Computed values

crystal	space group	case	theory	interatomic separation r(Ni-O) for the 3 O atoms closest to Ni [angstrom]	Ni–O bond-stretching force constant (3 nearest O neighbours) [eV/Å²]	distance from Ni to each of its 4th through 6th closest O neighbors [angstrom]	bond-stretching force constant k between Ni and its 4th through 6th closest O atoms [eV/Å²]
α-Ga2O3	R-3c	Ni on Ga's site, charge -1, 2 unpaired electrons	HSE06	2.01	4.6	2.10	2.2